DFT results

Crystal & Space group & Case & Functional & Remark & Result \\
\hline
CsAlSe2 & C2/c & (001) surface, 5.5 Å film & r²SCAN & - & surface energy 0.42 J m⁻² \\
Y5InSe4 & I4/m & neutral Y(i) defect, 30 atoms per supercell, pure elements as reference & SevenNet-0 (machine-learned potential) & - & E_form 2.84 eV \\
HfCu2 & P6/mmm & (11-20)-oriented surface, 8.4 Å thick layer & HSE03 & doubtful: it includes the strain energy of another functional's geometry & surface energy 1.95 J m⁻² \\
HfSn3S5Se3 & Cm & Br(Se) defect (site 2 of 3), site fraction 1/6 & HSE06 & - & theoretical largest Eg near the Fermi energy 1.052 eV; theoretical highest occupied to lowest unoccupied eigenvalue gap 0.000 eV \\